DFT results

Task: estimate the LDA on r²SCAN+rVV10 geometries result for the short-circuited W(110)/Pca2_1-Hf0.5Zr0.5O2(001)/W(110) heterostructure (8 cation planes thick, ordered alloy, bcc W strained to fit the film, abrupt single-domain model, polarization counted from cubic fluorite, with Y in place of all the outermost cations and 1/2 O removed for each outermost cation at its top interface) (remark: not checked against measurements).
Answer: ferroelectric modulation of the two-interface mean electron barrier (P↑ minus P↓) -0.95 eV and energy difference between the two polarisation directions (upward minus downward) -0.37 J/m²